Computed values

LaCuSn₃ [I4mm, #107] by PET-OMAD-S (machine-learned potential) (remark: doubtful: it relaxed to a cell whose proportions differ from the given one's by over 8%) => V/N 24.4 Å3/atom
CdSbO2F [P21/m] by r²SCAN+rVV10 => V/N 15.3 Å3/atom
ordered AlAs₀.₄P₀.₆ [R3m, #160], +0.75% equibiaxial strain in (0001) by HSE => V/N 21.7 Å3/atom
Fe6SnGe [P4/mmm] by r²SCAN+rVV10 => V/N 13.0 Å3/atom
KLiBe2Sb2 [P-3m1] by GGA-PBEsol => V/N 21.4 Å3/atom
WTaGeSi₃ [Amm2, #38] by r²SCAN => V/N 14.3 Å3/atom
GeBi2Se4 [R-3m], at 1.5 GPa by rVV10 => V/N 27.3 Å3/atom
TaRu₂Cu [I4̄m2, #119] by HSE => V/N 14.0 Å3/atom